| Crystal | Space group | Functional | Result |
|---|---|---|---|
| monoclinic K3PaPu2Te6 | C2/m | r2SCAN+rVV10 | magnetisation 0.32 T; spin polarisation at Fermi level 100 % |
| RbNaPuS3 | P21/m | r2SCAN+rVV10 | magnetisation 0.29 T |
| cubic InSe8Ta4 | F-43m | DFT-r2SCAN | magnetisation 0.024 T; spin polarisation at Fermi level 30 % |
| trigonal F6KPu | P-31c | r2SCAN+U | magnetisation 0.22 T |
| RbBa2MnCl8 | P-1 | r2SCAN+U+rVV10 | magnetisation 0.13 T |
| orthorhombic S2SeTlU | Pmmn | r2SCAN+rVV10 | magnetisation 0.089 T |
| cubic AuFe4Hf | F-43m | DFT-r2SCAN | magnetisation 1.28 T; spin polarisation at Fermi level 9 % |
| triclinic La2MgO12Ru3Sr2 | P1 | DFT-r2SCAN | magnetisation 0.29 T; spin polarisation at Fermi level -100 % |
| triclinic Cr19S30 | P-1 | DFT-r2SCAN | magnetisation 0.73 T; spin polarisation at Fermi level 100 % |
| rhombohedral Co2Fe3Rh2 | R-3m | DFT-r2SCAN | magnetisation 2.02 T; spin polarisation at Fermi level -51 % |
| V4Mn5Ru | P4/mmm | DFT-r2SCAN | magnetisation 0.36 T; spin polarisation at Fermi level 3 % |
| EuCl3 | P21/m | r2SCAN+rVV10 | magnetisation 0.71 T |